DFT results

Co3Ga2SnGe in C2/c, spins ferromagnetic
functional: DFT (r2SCAN)
cell parameter a: 5.845 angstrom
lattice constant b: 11.54 angstrom
lattice parameter c: 5.807 angstrom
calculated density: 8.607 g/cm^3
mean nearest-neighbour distance: 2.426 angstrom
angle between the a and c axes of the conventional cell: 91.39 degrees

CaIn2Sb in P4/mmm, at 3 GPa
functional: mBEEF
remark: doubtful
average v_F: 7.734 10⁵ m/s

tetragonal titanium molybdenum tungsten oxide (TiMoWO9) in P4mm
functional: SevenNet-l3i5 (machine-learned potential)
lowest zone-center optical phonon frequency (negative if imaginary): -149.4 cm⁻¹

n-butane (C4H10), (001)-plane biaxial strain: -3.6%, cell clamped out of plane
functional: SCAN
calculated E_gap: 7.58 eV

trigonal ordered SnS1.5Se0.5 in P3m1
functional: rev-vdW-DF2
hole eff. mass (directional harmonic avg.): 0.441 m_0

NbNiSi3 in Cmmm, -0.8% uniaxial strain along [001]
functional: DFT (LDA)
mean density of states in a window of roughly ±0.2 eV centred on E_F: 0.512 states/eV per atom

trigonal Lu3PBi2 in P-3m1
functional: PET-OMat-S (machine-learned potential)
volume: 26.8 Å³/atom

tetragonal Sr2SH2 in I4/mmm
functional: hybrid DFT (HSE06)
volume: 19.0 Å³/atom